First-principles data

We ran HSE on CoSi₂ in Pnnm, orthorhombic (remark: doubtful: it includes the strain energy of another functional's geometry) and found that its energy relative to the I4/mcm phase is 109.2 meV/atom.
We ran BLYP on cubic ZrBaO₃ (initial symmetry P4/mbm) and found that its energy relative to the I4/mcm phase is 0.070 meV/atom.
We ran SevenNet-l3i5 (machine-learned potential) on Zr₂Si in I4/mmm, tetragonal and found that its energy relative to the I4/mcm phase is 116.4 meV/atom.
We ran rVV10 on 1T-SnSe₂ in P3̄m1, trigonal and found that its energy relative to the I4/mcm phase is -50.14 meV/atom.